DFT results

| Crystal | Symmetry | System | Method | Remark | Formation energy [eV] |
|---|---|---|---|---|---|
| Mn3PtN | P-4m2 | neutral Pt-on-Mn antisite (site 2 of 2), 40-atom cell, from the pure elements | r2SCAN+rVV10 | - | 1.01 |
| Mg1 Ni1 Pd1 Sc1 | F-43m | neutral point defect Pd_Sc, 32-atom cell, from the pure elements | LDA | doubtful: it includes the strain energy of another functional's geometry | 1.17 |
| Co1 Mo1 Ru1 Ti3 | P4mm | neutral point defect V_Ru, 24-atom cell, from the pure elements | r²SCAN | - | 2.51 |
| ordered HfS1.25Te0.75 | Pm | neutral point defect Hf_i, 24-atom cell, from the pure elements | rVV10 | - | -0.35 |
| B1 Ir2 Ni1 Sc1 | P4/mmm | neutral point defect B_Ni, 30-atom cell, from the pure elements | PET-OMat-S (machine-learned potential) | - | 0.36 |
| Mo1 Rh1 Ru1 W1 | Pmmm | neutral point defect Mo_Rh, 32-atom cell, from the pure elements | SevenNet-0 (machine-learned potential) | - | 0.80 |
| Ba2ZrGeO6 | Fm-3m | neutral Zr vacancy, 40-atom cell, from the pure elements | r2SCAN+D3(BJ)-ATM | - | 16.12 |
| platinum monosulfide | P42/mmc | neutral point defect Pt_i, under +1.5% of biaxial strain in the (001) plane, 32-atom cell, Pt-rich | PET-OMAD-S (machine-learned potential) | - | 2.72 |
| Nb3 Se1 Te7 W1 | Cm | neutral point defect V_Te (site 3 of 7), 36-atom cell, from the pure elements | HSE | doubtful: it includes the strain energy of another functional's geometry | 2.68 |
| Ag5 Pd7 | Pmm2 | neutral point defect V_Pd (site 3 of 5), 36-atom cell, Pd-rich | PET-OMat-S (machine-learned potential) | - | 1.29 |
| Cl1 Cu1 H3 N1 | I213 | neutral point defect V_Cl, 48-atom cell, from the pure elements | r2SCAN+D3(BJ)-ATM | - | 4.26 |
| Ge3 Si10 Sn1 | Cm | neutral point defect Sn_Ge (site 2 of 3), 28-atom cell, from the pure elements | r²SCAN | doubtful: it includes the strain energy of another functional's geometry | 0.42 |